- BaZnOTe (space group Cmcm): r2SCAN theoretical band gap 2.02 eV
- Cr3C2 (space group Fddd): r2SCAN theoretical band gap 0.00 eV; vs experimental value: Cr3C2 (Pnma): band gap = 0 eV (metallic, no gap)
- monoclinic Y3W2SbO12 (space group Pc, No. 7): HSE06 theoretical band gap 2.89 eV
- NaPrTe2 (space group I4/mcm): r2SCAN+rVV10 (remark: 4f levels left out) theoretical band gap 0.19 eV
- tetragonal Mg-Ni-Ga compound MgNiGa (space group P4/nmm, No. 129): r2SCAN theoretical band gap 0.00 eV
- triclinic As6S5 (space group P1, No. 1): HSE06 theoretical band gap 1.94 eV
- TaNbO4 (space group P21): r2SCAN theoretical band gap 0.53 eV
- Cu11Mg4Sn4SbPo4Te16 (space group I-42m): r2SCAN+rVV10 theoretical band gap 0.00 eV
- cubic Hg3In2Te2O12 (space group Pn-3, No. 201): r2SCAN+rVV10 theoretical band gap 0.35 eV
- CsRbNi12In14 (space group R3m): r2SCAN+rVV10 theoretical band gap 0.00 eV
- KBa2VO5 (space group I4/mcm): HSE06 theoretical band gap 2.96 eV
- CaPt4B (space group P6/mmm): r2SCAN theoretical band gap 0.00 eV
- triclinic AlZr3Ti5WO20 (space group P1, No. 1): r2SCAN theoretical band gap 1.14 eV
- tetragonal tantalum tungsten antimonide TaW4Sb (space group I4/mmm, No. 139): r2SCAN theoretical band gap 0.00 eV
- rhombohedral TiTa(PO4)3 (space group R3c, No. 161), start: r²SCAN: GW (G₀W₀@r2SCAN) theoretical band gap 5.77 eV
- BaY2Zr6N9 (space group C2/m): r2SCAN theoretical band gap 0.00 eV
- triclinic lanthanum bismuth oxide La2Bi4O9 (space group P1, No. 1): HSE06 theoretical band gap 3.29 eV
- triclinic LiScHf4Zr15O39 (space group P1, No. 1): G0W0 with spin-orbit coupling theoretical band gap 2.66 eV
- orthorhombic Cs2SrTaO4F (space group Cmcm, No. 63): r2SCAN theoretical band gap 4.85 eV
- TlBaHfTaO6 (space group F-43m): HSEsol theoretical band gap 2.72 eV
- Mg7Cd8SnSi16P32 (space group P2): r2SCANh theoretical band gap 0.88 eV
- triclinic bismuth magnesium cadmium telluride Bi2Mg16Cd7Te23 (space group P1, No. 1): HSEsol theoretical band gap 1.43 eV
- orthorhombic hafnium(IV) nitride (space group Pnma, No. 62): HSE06 theoretical band gap 1.09 eV; vs experimental value: Hf3N4 (cubic (c-Hf3N4), I-43d): band gap = 1.8 eV
- triclinic Cs7CaTe5F23 (space group P-1, No. 2): r2SCANh theoretical band gap 2.61 eV